| compound | space group | functional | remark | Pugh's ratio B/G | longitudinal acoustic velocity [km/s] | vt [km/s] | mean sound velocity vm [km/s] | Debye characteristic temperature [K] | lower limit of lattice thermal conductivity [W m-1 K-1] |
|---|---|---|---|---|---|---|---|---|---|
| SrCa2Au4 | Immm, #71 | DFT-r2SCAN | metallic, and in good metals electrons carry most of the heat | 2.63 | 3.06 | 1.54 | 1.73 | 174 | 0.39 |
| Ca2ZnPN | P21/m | DFT-r2SCAN | - | 1.59 | 6.15 | 3.60 | 3.99 | 448 | 1.1 |
| HoRhSn | P-62m | DFT-r2SCAN | metallic, and in good metals electrons carry most of the heat | 2.53 | 4.19 | 2.13 | 2.39 | 260 | 0.63 |
| Sr2Pt2Al | C2/c, #15 | DFT-r2SCAN | metallic, and in good metals electrons carry most of the heat | 2.13 | 3.74 | 2.01 | 2.24 | 232 | 0.52 |
| Pd3Ag3Au2 | Immm, #71 | DFT-r2SCAN | metallic, and in good metals electrons carry most of the heat | 3.39 | 3.90 | 1.79 | 2.02 | 237 | 0.65 |
| SrFePtO6 | P312, #149 | DFT-r2SCAN | - | 2.55 | 5.25 | 2.66 | 2.99 | 376 | 1.1 |
| SrEr2Se4 | Pnma | r²SCAN+rVV10 | - | 1.90 | 3.96 | 2.20 | 2.45 | 244 | 0.52 |
| Nb4RhPt3 | P4/mmm, #123 | DFT-r2SCAN | metallic, and in good metals electrons carry most of the heat | 2.21 | 5.35 | 2.84 | 3.18 | 375 | 0.97 |